Computed values

cubic NaLaAuSb (F-43m) by r²SCAN → energy of formation -0.9 eV/atom